(101̄0) In₃Pd₂Ca₃Ge surface [P6̄2m], 19.7 Å thick layer / DFT-HSE06 / work function: 3.02 eV
Cu2HfSe2Te [C2/m] / DFT-HSE06 / lattice constant a: 19.81 Å / lattice constant b: 3.977 Å / lattice constant c: 7.257 Å / density: 6.952 g/cm³ / mean distance to the nearest neighbour: 2.489 Å / β of the conventional cell: 99.01 °